{"formula": "Ga2BN3", "sg": "Imm2, No. 44", "case": "under 10 GPa pressure", "xc": "revTPSS", "direction-averaged hole mass m_h (harmonic mean) [mₑ]": 0.481}